First-principles data

Crystal & Case & Theory & Remark & Result \\
\hline
oxygen vacancy near the a-Al$_2$O$_3$/a-In$_3$GaZn$_2$O$_8$ interface & 1.7 Å into the amorphous In3GaZn2O8 from interface 2, total charge +2, reaction: H in the O vacancy + H on a nearby anion → the vacancy + H2 & HSE06 + transition-state theory with a kT/h prefactor & one path at one site in one model; may include a change elsewhere in the stack; not checked against measurements & log10 of the zero-point-energy-corrected forward reaction frequency in Hz (s⁻¹) at 125 °C -3.8; log10 of the zero-point-energy-corrected forward reaction frequency in Hz (s⁻¹) at 400 °C 3.3 \\
Si$_4$O$_5$N$_2$/Si(001) interface & Si dangling bond (backed by three Si, a model of the Pb1 centre) near the interface, 1.0 Å into the Si from interface 2, total charge +1, reaction: Si-H + H on an anion → bare Si + H2 & HSE06 + transition-state theory with a kT/h prefactor & one path at one site in one model; the H2 is bound to the site; this method missed its lab check & log10 of the zero-point-energy-corrected forward reaction frequency in Hz (s⁻¹) at 125 °C 7.3; log10 of the zero-point-energy-corrected forward reaction frequency in Hz (s⁻¹) at 400 °C 9.8 \\
regular In–O bond near the interface between amorphous In$_2$O$_3$ and amorphous HfO$_2$ on top of it & 0.5 Å into the amorphous In2O3 from interface 1, total charge 0, reaction: among the atoms of In-O + H2, a step that breaks In-O, In-O, In-O, In-O, In-O, In-O and H-H and forms In-O, In-O, In-O, In-H, In-H, In-O, In-O, In-O and O-H & r2SCAN + transition-state theory with a kT/h prefactor & one path at one site in one model; a more direct path may be much lower; not checked against measurements & log10 of the zero-point-energy-corrected forward reaction frequency in Hz (s⁻¹) at 125 °C 2.7; log10 of the zero-point-energy-corrected forward reaction frequency in Hz (s⁻¹) at 400 °C 7.1; decadic logarithm of the ZPVE-corrected rate constant of the reverse reaction in s⁻¹ at 125 °C -5.2; decadic logarithm of the ZPVE-corrected rate constant of the reverse reaction in s⁻¹ at 400 °C 2.4 \\
Si dangling bond (Si₂Ge back-bonds) near the interface of HfO$_2$/SiO$_2$ with Si$_{0.5}$Ge$_{0.5}$(001) strained to the Si lattice & 0.6 Å into the Si0.5Ge0.5 from interface 4, the lower (001) face of Si0.5Ge0.5 against SiO2, total charge 0, reaction: Si• + H2 → Si-H + H & RPBE + transition-state theory with a kT/h prefactor & one path at one site in one model; the released atom ends up bonded, not free; the same calculation in HSE06 missed its lab check & log10 of the zero-point-energy-corrected forward reaction frequency in Hz (s⁻¹) at 125 °C 1.3; log10 of the zero-point-energy-corrected forward reaction frequency in Hz (s⁻¹) at 400 °C 6.3 \\
N3≡Ga• dangling bond near the SiO$_2$/GaN polar-face interfaces & 0.7 Å into the GaN from interface 1, the Ga face, (0001), of GaN against SiO2, total charge 0, reaction: Ga-H → bare Ga + H on a nearby anion & RPBE + transition-state theory with a kT/h prefactor & one path at one site in one model; not checked against measurements & log10 of the zero-point-energy-corrected forward reaction frequency in Hz (s⁻¹) at 125 °C -4.5; log10 of the zero-point-energy-corrected forward reaction frequency in Hz (s⁻¹) at 400 °C 2.8 \\
near-interface N dangling bond with three Ga back bonds for Si$_3$N$_4$ on polar-oriented GaN & 0.8 Å into the GaN from interface 2, the N face, (000-1), of GaN against Si3N4, total charge 0, reaction: N-H + H′2 → N-H′ + HH′ & HSE06 + transition-state theory with a kT/h prefactor & one path at one site in one model; more than one step, with one saddle converged; not checked against measurements & log10 of the zero-point-energy-corrected forward reaction frequency in Hz (s⁻¹) at 125 °C -9.3; log10 of the zero-point-energy-corrected forward reaction frequency in Hz (s⁻¹) at 400 °C 0.0; decadic logarithm of the ZPVE-corrected rate constant of the reverse reaction in s⁻¹ at 125 °C -9.3; decadic logarithm of the ZPVE-corrected rate constant of the reverse reaction in s⁻¹ at 400 °C 0.0 \\
V_N near the interface of coherently strained Al$_{0.25}$Ga$_{0.75}$N on GaN(0001) & 1.0 Å into the Al0.25Ga0.75N from interface 1, the Ga face, (0001), of GaN against Al0.25Ga0.75N, total charge +2, reaction: H in the N vacancy → the vacancy + H on a nearby anion & r2SCAN + transition-state theory with a kT/h prefactor & one path at one site in one model; not checked against measurements & log10 of the zero-point-energy-corrected forward reaction frequency in Hz (s⁻¹) at 125 °C -16.3; log10 of the zero-point-energy-corrected forward reaction frequency in Hz (s⁻¹) at 400 °C -4.1 \\
a Si dangling bond (backed by three Si) near the interface of Al2O3 on Si(001) & 0.9 Å into the Si from interface 1, the upper (001) face of Si against Al2O3, total charge 0, reaction: Si• + H2 → Si-H + H & HSE06 + transition-state theory with a kT/h prefactor & one path at one site in one model; the bonds that change differ from those named; the released atom ends up bonded, not free; this method missed its lab check & log10 of the zero-point-energy-corrected forward reaction frequency in Hz (s⁻¹) at 125 °C 2.4; log10 of the zero-point-energy-corrected forward reaction frequency in Hz (s⁻¹) at 400 °C 6.9; decadic logarithm of the ZPVE-corrected rate constant of the reverse reaction in s⁻¹ at 125 °C -3.5; decadic logarithm of the ZPVE-corrected rate constant of the reverse reaction in s⁻¹ at 400 °C 3.4 \\
three-coordinate Ge site (all three neighbors Si) close to the interface in SiO$_2$-covered unstrained Si$_{0.75}$Ge$_{0.25}$(001) & 0.5 Å into the Si0.75Ge0.25 from interface 2, total charge 0, reaction: Ge• + H2 → Ge-H + H & HSE06 + transition-state theory with a kT/h prefactor & one path at one site in one model; this method missed its lab check & log10 of the zero-point-energy-corrected forward reaction frequency in Hz (s⁻¹) at 125 °C -3.7; log10 of the zero-point-energy-corrected forward reaction frequency in Hz (s⁻¹) at 400 °C 3.3 \\
an O vacancy near the interface of amorphous HfO2 on amorphous Al2O3 & 0.1 Å into the amorphous Al2O3 from interface 1, total charge +2, reaction: H in the O vacancy + H on a nearby anion → the vacancy + H2 & HSE06 + transition-state theory with a kT/h prefactor & one path at one site in one model; not checked against measurements & log10 of the zero-point-energy-corrected forward reaction frequency in Hz (s⁻¹) at 125 °C 9.5; log10 of the zero-point-energy-corrected forward reaction frequency in Hz (s⁻¹) at 400 °C 11.1; decadic logarithm of the ZPVE-corrected rate constant of the reverse reaction in s⁻¹ at 125 °C -3.0; decadic logarithm of the ZPVE-corrected rate constant of the reverse reaction in s⁻¹ at 400 °C 3.7 \\
SiO2 on Si0.5Ge0.5(001) strained to Si & Si dangling bond (backed by two Si and one Ge, a model of the Pb1 centre) near the interface, 1.0 Å into the Si0.5Ge0.5 from interface 1, total charge 0, reaction: Si• + H2 → Si-H + H & RPBE + transition-state theory with a kT/h prefactor & one path at one site in one model; the same calculation in HSE06 missed its lab check & log10 of the zero-point-energy-corrected forward reaction frequency in Hz (s⁻¹) at 125 °C -2.3; log10 of the zero-point-energy-corrected forward reaction frequency in Hz (s⁻¹) at 400 °C 4.2; decadic logarithm of the ZPVE-corrected rate constant of the reverse reaction in s⁻¹ at 125 °C 10.4; decadic logarithm of the ZPVE-corrected rate constant of the reverse reaction in s⁻¹ at 400 °C 11.7 \\
an O vacancy near the interface of Hf0.5Zr0.5O2/SiO2 on Si(001) & 0.1 Å into the amorphous SiO2 from interface 2, the first interface of SiO2 with Hf0.5Zr0.5O2, total charge +1, reaction: H in the O vacancy → the vacancy + H on a nearby anion & HSE06 + transition-state theory with a kT/h prefactor & one path at one site in one model; not checked against measurements & log10 of the zero-point-energy-corrected forward reaction frequency in Hz (s⁻¹) at 125 °C -13.3; log10 of the zero-point-energy-corrected forward reaction frequency in Hz (s⁻¹) at 400 °C -2.4 \\
a regular Si-N bond near the interface of nitrided SiO2 on Si(001) & 1.5 Å into the amorphous SiO2 from interface 1, total charge 0, reaction: Si-N + H2O → Si-OH + H-N & HSE06 + transition-state theory with a kT/h prefactor & one path at one site in one model; not checked against measurements & log10 of the zero-point-energy-corrected forward reaction frequency in Hz (s⁻¹) at 125 °C -1.9; log10 of the zero-point-energy-corrected forward reaction frequency in Hz (s⁻¹) at 400 °C 4.4; decadic logarithm of the ZPVE-corrected rate constant of the reverse reaction in s⁻¹ at 125 °C 0.7; decadic logarithm of the ZPVE-corrected rate constant of the reverse reaction in s⁻¹ at 400 °C 5.9 \\
an O vacancy near the interface of amorphous Al2O3 on ZnO(11-20) & 0.5 Å into the ZnO from interface 1, total charge 0, reaction: the O vacancy + H2 → 2 H on its cations & HISS + transition-state theory with a kT/h prefactor & one path at one site in one model; the H2 is bound to the site; not checked against measurements & log10 of the zero-point-energy-corrected forward reaction frequency in Hz (s⁻¹) at 125 °C 4.6; log10 of the zero-point-energy-corrected forward reaction frequency in Hz (s⁻¹) at 400 °C 8.2; decadic logarithm of the ZPVE-corrected rate constant of the reverse reaction in s⁻¹ at 125 °C -6.3; decadic logarithm of the ZPVE-corrected rate constant of the reverse reaction in s⁻¹ at 400 °C 1.8 \\
near-interfacial N-vacancy defect in a stack of hexagonal BN on single-layer WSe$_2$ & 1.9 Å into the h-BN from interface 1, total charge +2, reaction: H in the N vacancy → the vacancy + H on a nearby anion & r2SCAN+rVV10 + transition-state theory with a kT/h prefactor & one path at one site in one model; not checked against measurements & log10 of the zero-point-energy-corrected forward reaction frequency in Hz (s⁻¹) at 125 °C -5.9; log10 of the zero-point-energy-corrected forward reaction frequency in Hz (s⁻¹) at 400 °C 2.0; decadic logarithm of the ZPVE-corrected rate constant of the reverse reaction in s⁻¹ at 125 °C -0.7; decadic logarithm of the ZPVE-corrected rate constant of the reverse reaction in s⁻¹ at 400 °C 5.1 \\
oxygen vacancy (V_O) in the vicinity of the HfO$_2$/Si(001) interface & 0.3 Å into the amorphous HfO2 from interface 1, the upper (001) face of Si against HfO2, total charge 0, reaction: among the atoms of the O vacancy + H2, a step that breaks Si-H, Si-H and O-Hf and forms Si-H and Si-H & HISS + transition-state theory with a kT/h prefactor & one path at one site in one model; a more direct path may be much lower; not checked against measurements & log10 of the zero-point-energy-corrected forward reaction frequency in Hz (s⁻¹) at 125 °C -3.3; log10 of the zero-point-energy-corrected forward reaction frequency in Hz (s⁻¹) at 400 °C 3.5; decadic logarithm of the ZPVE-corrected rate constant of the reverse reaction in s⁻¹ at 125 °C 0.4; decadic logarithm of the ZPVE-corrected rate constant of the reverse reaction in s⁻¹ at 400 °C 5.7 \\
C3≡Si• dangling bond near the Al$_2$O$_3$/4H-SiC(0001) interface & 0.8 Å into the 4H-SiC from interface 1, the Si face, (0001), of 4H-SiC against Al2O3, total charge 0, reaction: Si• + H2 → Si-H + H & HSE06 + transition-state theory with a kT/h prefactor & one path at one site in one model; this method missed its lab check & log10 of the zero-point-energy-corrected forward reaction frequency in Hz (s⁻¹) at 125 °C 7.4; log10 of the zero-point-energy-corrected forward reaction frequency in Hz (s⁻¹) at 400 °C 9.9 \\
regular network O atom close to the interface of amorphous HfO$_2$ on amorphous InGaZn$_4$O$_7$ & 3.1 Å into the amorphous HfO2 from interface 2, total charge +1, reaction: O-H → H on another O, sought towards the channel's middle & HISS + transition-state theory with a kT/h prefactor & one path at one site in one model; not checked against measurements & log10 of the zero-point-energy-corrected forward reaction frequency in Hz (s⁻¹) at 125 °C 8.1; log10 of the zero-point-energy-corrected forward reaction frequency in Hz (s⁻¹) at 400 °C 10.3 \\
Si(110) with a SiO$_2$ interlayer beneath HfO$_2$ & Si dangling bond (backed by three Si, a centre of the Pb family) near the interface, 0.7 Å into the Si from interface 1, the upper (110) face of Si against SiO2, total charge 0, reaction: Si• + H2 → Si-H + H & LC-ωPBE + transition-state theory with a kT/h prefactor & one path at one site in one model; an end point may not be fully relaxed; the same calculation in HSE06 missed its lab check & log10 of the zero-point-energy-corrected forward reaction frequency in Hz (s⁻¹) at 125 °C 2.8; log10 of the zero-point-energy-corrected forward reaction frequency in Hz (s⁻¹) at 400 °C 7.1 \\
dangling bond on a germanium atom with two Ge and one O nearest neighbors, in the vicinity of the Al$_2$O$_3$/Ge(001) interface & 0.9 Å into the Ge from interface 1, the upper (001) face of Ge against Al2O3, total charge 0, reaction: Ge• + H2 → Ge-H + H & HSE06 + transition-state theory with a kT/h prefactor & one path at one site in one model; the released atom ends up bonded, not free; not checked against measurements & log10 of the zero-point-energy-corrected forward reaction frequency in Hz (s⁻¹) at 125 °C 5.2; log10 of the zero-point-energy-corrected forward reaction frequency in Hz (s⁻¹) at 400 °C 8.6 \\
model 2 of the a-SiO$_2$/a-InGaZnO$_4$ interface with a nearby oxygen vacancy & 0.5 Å into the amorphous InGaZnO4 from interface 2, total charge 0, reaction: among the atoms of the O vacancy + H2, a step that breaks In-Si, Zn-O and H-H and forms In-O, In-O, In-O, In-H, Zn-O, Zn-O and Si-H & r2SCAN+rVV10 + transition-state theory with a kT/h prefactor & one path at one site in one model; a more direct path may be much lower; not checked against measurements & log10 of the zero-point-energy-corrected forward reaction frequency in Hz (s⁻¹) at 125 °C -1.4; log10 of the zero-point-energy-corrected forward reaction frequency in Hz (s⁻¹) at 400 °C 4.6; decadic logarithm of the ZPVE-corrected rate constant of the reverse reaction in s⁻¹ at 125 °C -13.6; decadic logarithm of the ZPVE-corrected rate constant of the reverse reaction in s⁻¹ at 400 °C -2.5 \\
a Ga dangling bond (backed by three N) near the interface of SiO2 on the polar faces of Al0.25Ga0.75N & 0.6 Å into the Al0.25Ga0.75N from interface 1, the metal face, (0001), of Al0.25Ga0.75N against SiO2, total charge +1, reaction: Ga-H + H on an anion → bare Ga + H2 & HSE06 + transition-state theory with a kT/h prefactor & one path at one site in one model; the reactants have a lower arrangement; not checked against measurements & log10 of the zero-point-energy-corrected forward reaction frequency in Hz (s⁻¹) at 125 °C 10.1; log10 of the zero-point-energy-corrected forward reaction frequency in Hz (s⁻¹) at 400 °C 11.5 \\
model 2 of the a-HfO$_2$/a-SiO$_2$ interface with a nearby oxygen vacancy & 1.0 Å into the amorphous HfO2 from interface 1, total charge +1, reaction: H in the O vacancy → the vacancy + H on a nearby anion & HSE06 + transition-state theory with a kT/h prefactor & one path at one site in one model; not checked against measurements & log10 of the zero-point-energy-corrected forward reaction frequency in Hz (s⁻¹) at 125 °C -17.9; log10 of the zero-point-energy-corrected forward reaction frequency in Hz (s⁻¹) at 400 °C -5.1 \\
vacant O site near the interface of amorphous Al$_2$O$_3$ on bixbyite-phase In$_2$O$_3$(001) & 4.7 Å into the bixbyite In2O3 from interface 1, total charge +2, reaction: H in the O vacancy + H on a nearby anion → the vacancy + H2 & HISS + transition-state theory with a kT/h prefactor & one path at one site in one model; the H2 is bound to the site; not checked against measurements & log10 of the zero-point-energy-corrected forward reaction frequency in Hz (s⁻¹) at 125 °C 0.6; log10 of the zero-point-energy-corrected forward reaction frequency in Hz (s⁻¹) at 400 °C 5.8 \\
oxygen vacancy near the a-Al$_2$O$_3$/a-InGaZn$_4$O$_7$ interface & 5.1 Å into the amorphous Al2O3 from interface 2, total charge +2, reaction: H in the O vacancy + H on a nearby anion → the vacancy + H2 & r2SCAN + transition-state theory with a kT/h prefactor & one path at one site in one model; may include a change elsewhere in the stack; not checked against measurements & log10 of the zero-point-energy-corrected forward reaction frequency in Hz (s⁻¹) at 125 °C 0.1; log10 of the zero-point-energy-corrected forward reaction frequency in Hz (s⁻¹) at 400 °C 5.5; decadic logarithm of the ZPVE-corrected rate constant of the reverse reaction in s⁻¹ at 125 °C 0.0; decadic logarithm of the ZPVE-corrected rate constant of the reverse reaction in s⁻¹ at 400 °C 5.5 \\
an O vacancy near the interface of amorphous HfO2 on amorphous InGaZnO4 & 0.0 Å into the amorphous HfO2 from interface 1, total charge +2, reaction: H in the O vacancy + H on a nearby anion → the vacancy + H2 & HSE06 + transition-state theory with a kT/h prefactor & one path at one site in one model; may include a change elsewhere in the stack; not checked against measurements & log10 of the zero-point-energy-corrected forward reaction frequency in Hz (s⁻¹) at 125 °C -3.9; log10 of the zero-point-energy-corrected forward reaction frequency in Hz (s⁻¹) at 400 °C 3.2 \\
C dangling bond on a top-layer C_Si antisite back-bonded to three C atoms near the polar-face SiO$_2$/4H-SiC interface (model 4) & 0.9 Å into the 4H-SiC from interface 1, the Si face, (0001), of 4H-SiC against SiO2, total charge 0, reaction: C• + H2S → C-SH + H & HSE06 + transition-state theory with a kT/h prefactor & one path at one site in one model; the released atom ends up bonded, not free; not checked against measurements & log10 of the zero-point-energy-corrected forward reaction frequency in Hz (s⁻¹) at 125 °C 2.4; log10 of the zero-point-energy-corrected forward reaction frequency in Hz (s⁻¹) at 400 °C 6.9; decadic logarithm of the ZPVE-corrected rate constant of the reverse reaction in s⁻¹ at 125 °C -14.2; decadic logarithm of the ZPVE-corrected rate constant of the reverse reaction in s⁻¹ at 400 °C -2.9 \\
N-Si2Ga dangling bond near the polar Al$_{0.25}$Ga$_{0.75}$N/Si$_3$N$_4$ interfaces & 1.1 Å into the amorphous Si3N4 from interface 1, the metal face, (0001), of Al0.25Ga0.75N against Si3N4, total charge 0, reaction: N• + H2 → N-H + H & r2SCAN+rVV10 + transition-state theory with a kT/h prefactor & one path at one site in one model; the released atom ends up bonded, not free; more than one step, with one saddle converged; not checked against measurements & log10 of the zero-point-energy-corrected forward reaction frequency in Hz (s⁻¹) at 125 °C 10.9; log10 of the zero-point-energy-corrected forward reaction frequency in Hz (s⁻¹) at 400 °C 11.9; decadic logarithm of the ZPVE-corrected rate constant of the reverse reaction in s⁻¹ at 125 °C -10.7; decadic logarithm of the ZPVE-corrected rate constant of the reverse reaction in s⁻¹ at 400 °C -0.8 \\
regular O atom near the interface of amorphous SiO2 on β-Ga2O3(-201) & 0.4 Å into the amorphous SiO2 from interface 2, total charge +1, reaction: O-H → H on another O, sought towards the channel's middle & r2SCAN + transition-state theory with a kT/h prefactor & one path at one site in one model; not checked against measurements & log10 of the zero-point-energy-corrected forward reaction frequency in Hz (s⁻¹) at 125 °C 6.7; log10 of the zero-point-energy-corrected forward reaction frequency in Hz (s⁻¹) at 400 °C 9.5 \\
Ge3≡Ge• dangling bond near the GeO$_2$/Ge(001) interface & 1.5 Å into the Ge from interface 2, total charge +1, reaction: Ge-H + H in a bond of the channel → bare Ge + H2 & HISS + transition-state theory with a kT/h prefactor & one path at one site in one model; an end point may not be fully relaxed; more than one step, with one saddle converged; not checked against measurements & log10 of the zero-point-energy-corrected forward reaction frequency in Hz (s⁻¹) at 125 °C 1.5; log10 of the zero-point-energy-corrected forward reaction frequency in Hz (s⁻¹) at 400 °C 6.4 \\
oxygen vacancy near the a-Al$_2$O$_3$/a-InGa$_3$Zn$_2$O$_8$ interface & 2.3 Å into the amorphous InGa3Zn2O8 from interface 2, total charge +2, reaction: H in the O vacancy + H on a nearby anion → the vacancy + H2 & r2SCAN + transition-state theory with a kT/h prefactor & one path at one site in one model; the H2 is bound to the site; more than one step, with one saddle converged; the reactants have a lower arrangement; not checked against measurements & log10 of the zero-point-energy-corrected forward reaction frequency in Hz (s⁻¹) at 125 °C -4.5; log10 of the zero-point-energy-corrected forward reaction frequency in Hz (s⁻¹) at 400 °C 2.9 \\
oxygen vacancy (V_O) close to the interface of SnO(001) with amorphous Al$_2$O$_3$ & 2.7 Å into the SnO from interface 1, total charge +1, reaction: H in the O vacancy → the vacancy + H on a nearby anion & HISS + transition-state theory with a kT/h prefactor & one path at one site in one model; not checked against measurements & log10 of the zero-point-energy-corrected forward reaction frequency in Hz (s⁻¹) at 125 °C -8.6; log10 of the zero-point-energy-corrected forward reaction frequency in Hz (s⁻¹) at 400 °C 0.4; decadic logarithm of the ZPVE-corrected rate constant of the reverse reaction in s⁻¹ at 125 °C 6.7; decadic logarithm of the ZPVE-corrected rate constant of the reverse reaction in s⁻¹ at 400 °C 9.5 \\